Within DFT (LDA), cubic perovskite barium lithium hydride is found to have a mean atomic volume of 12 Å3/atom. Within DFT-PBE, a neutral Cl-on-Sn antisite (Cl_Sn) in a sheet of CdSnCl₆ (32-atom supercell) is found to have a thickness t measured between outermost atomic centres of 3.344 Å, a mean radial shift ⟨Δr⟩ of the defect's first neighbours (negative if inward) of 0.033 Å and a largest atomic shift in the host crystal of 0.260 Å.